* β-Pb₃V₂O₈: DFT-r2SCAN main component V_zz of the EFG tensor at V 2.62 ×10²¹ V/m², quadrupole asymmetry parameter for vanadium 0.42, unsigned quadrupole coupling constant (QCC) of V 3.29 MHz, highest nuclear quadrupole resonance frequency of vanadium 0.693 MHz
* NaUBr₆ (C2): r²SCAN+U U-site μ_spin magnitude (incl. SOC) 1.13 μ_B
* monoclinic RbH₂PO₄ (P2₁/m): DFT-r2SCAN shortest H–O bond length 1.00 angstrom, shortest P–O bond length 1.50 angstrom, shortest Rb–O bond length 2.96 angstrom
* Li₇TaO₆ (R3): DFT-r2SCAN number of 5d electrons per tantalum atom in filled states 2.4, centre of gravity of the occupied Ta 5d states with respect to the top of the valence band -3.23 eV, number of 2p electrons per oxygen atom in filled states 5.2, centre of gravity of the occupied O 2p states with respect to the top of the valence band -1.65 eV
* SrPbGeS₄ (P2₁/m): r²SCAN+rVV10 hull distance 20 meV/atom, cohesion energy 4.16 eV per atom, volumetric mass density 4.77 g/cm3, formation energy per atom including spin-orbit coupling -1.062 eV per atom
* Ba₂Sn₃Sb (Fmmm): DFT-r2SCAN absorptive part of the interband relative permittivity at 0.5 eV 32, absorptive part of the interband relative permittivity at 0.75 eV 40, absorptive part of the interband relative permittivity at 1 eV 24, absorptive part of the interband relative permittivity at 1.25 eV 17, absorptive part of the interband relative permittivity at 1.5 eV 14, absorptive part of the interband relative permittivity at 2 eV 15
* CuInTiS₃ (Cmcm): DFT-r2SCAN occupied Ti 3d band center relative to the Fermi level -3.37 eV, number of 3p electrons per sulfur atom in filled states 4.7, occupied S 3p band center relative to the Fermi level -3.86 eV
* Mg3Zn (Cmcm): DFT-r2SCAN shortest Mg–Zn bond length 2.80 angstrom